Simulation summary

low-density amorphous InGaZnO4 (mass density 5.53 g/cm³) containing an F_i defect, at a site where it rests at charge -1 as a fluoride ion, with F bonded to Zn at 1.99 Å, In at 2.22 Å, Zn at 2.25 Å, In at 2.52 Å, Fermi level at the conduction band minimum, against ½F2 by r2SCAN meta-GGA (remark: a learned potential made the glass; not checked against measurements; one site in one model) => formation energy (charge -1) -3.36 eV
interstitial C near the interface of SiO2 on the polar faces of 4H-SiC, 2.2 Å into the amorphous SiO2 from interface 2, the C face, (000-1), of 4H-SiC against SiO2, bonded to 2 O + 1 Si at charge +2, bonded to 1 O + 2 Si at charge -2, Fermi level at the VBM of 4H-SiC, against graphite by r2SCAN meta-GGA (remark: one site in one model; includes a wider rearrangement of the stack; not checked against measurements) => formation energy (charge +1) 4.07 eV, formation energy (charge 0) 4.44 eV